First-principles data

When SnVS₂Se₂ (C2/m) is calculated with r2SCAN+rVV10, the magnetic moment is 0.2 μB per atom.
We ran PBEsol+DMFT on WMo₃Ta₄ (P4/mmm) and found that its largest lasting magnetic moment of any d shell in the paramagnetic regime is 0.054 μB, its maximum short-time (τ = 0) d-shell moment is 1.731 μB and its quasiparticle mass enhancement 1/Z is 1.046.
When wolframite-type MnMoO4 (P2/c) (-2.25% biaxial strain in the (001) plane) is calculated with PBEsol, the max. atomic spin moment m_s is 4.036 μB, the elastic strain energy is 7.462 meV per atom and the average in-plane stress (tensile positive) is -4.661 GPa.
When AuPd₄Ba₂P₃ (P-4m2) is calculated with SevenNet-l3i5 (machine-learned potential), the frequency of the lowest Γ-point optical mode (negative values denote imaginary frequencies) is -69.16 1/cm.
When Sc₂S₂Se (R-3m) is calculated with r2SCAN+D3(BJ), the c13 is 13.48 GPa, the c33 is 48.84 GPa, the c44 is 8.91 GPa and the Poisson's ratio from the Hill-averaged bulk and shear moduli is 0.272.
We ran r²SCAN on PdY (Cmcm) and found that its near-Fermi-level density of states (DOS, window half-width ≈ 0.2 eV) is 0.662 states/eV per atom, its average band velocity magnitude at E_F is 4.844 10⁵ m/s, its VRH shear modulus G is 27.81 GPa, its E_Hill is 75.56 GPa, its Poisson's ratio from the Hill-averaged bulk and shear moduli is 0.358 and its polycrystalline longitudinal elastic wave velocity v_l is 4.169 km s⁻¹.
We ran r²SCAN on SnGe₁₀C₃ (Imm2) and found that its ΔE_f is 0.7 eV per atom.
We ran SevenNet-l3i5 (machine-learned potential) on GaSnCl₅ (Immm) (remark: without LO-TO splitting) and found that its maximum zone-center phonon frequency (no LO-TO splitting) is 254 1/cm.
When MoZrTi₂S₈ (P2/m) (-0.75% uniaxial strain along [100]) is calculated with HSE12, the calculated electronic band gap is 0.0 eV.
When TcPt3O6 (Cmmm) (+3% biaxial strain in the (010) plane, other dimensions held) is calculated with PBEsol+DMFT, the largest lasting magnetic moment of any d shell in the paramagnetic regime is 0.046 μB, the maximum short-time (τ = 0) d-shell moment is 1.123 μB and the quasiparticle mass enhancement 1/Z is 1.019.
When Sn₂TaZrS₈ (P2/m) (-1.2% biaxial strain in the (100) plane) is calculated with r2SCAN+D3(BJ), the longest Ta–X distance (X = first-shell neighbor) is 2.480 Å and the strain along the (100) plane normal is 1.079 %.
We ran r²SCAN on Ag₄Pd₄Mg (I4/mmm) (+3% biaxial strain in the (110) plane) and found that its calculated electronic band gap is 0.0 eV.